## an extra Ni atom in amorphous Zr2Al2O7, charge +3, mean over cells' lowest sites
r²SCAN results
remark: a learned potential made the glass
QTAIM charge of Ni: 1.40 e
N↑ − N↓: 1 μ_B

## Pd2Si in P-62m, Ni on Pd's site, the lowest of the inequivalent sites
r²SCAN results
q_Bader(Ni): -0.16 e
local magnetic moment on Ni: 0 μ_B
V_rel: -4.5 Å3
minimum Ni-Si distance: 2.34 Å
minimum Ni-Pd distance: 2.75 Å

## single Ni impurity in porous organosilicate glass (SiCOH) with methyl groups numbering two-thirds of the Si atoms, net charge +1, mean of the cells
r²SCAN results
remark: the glass is a bond-switching model
Bader atomic charge of Ni at the TS of the hop: 0.72 e
total magnetic moment at the transition state of migration: 1 μ_B
nearest-neighbor distance of Ni at the transition state of migration: 1.77 Å
glass strain energy at the top of the migration barrier: 0.81 eV

## nickel interstitial in hydrogenated SiCN glass, 21 at.% hydrogen, charge state +1, ground-state site in each structural model, averaged over models
r²SCAN results
remark: the glass is a bond-switching model; the guest binds to a flaw of the glass in some cells
QTAIM charge of Ni: 0.41 e
N↑ − N↓: 1 μ_B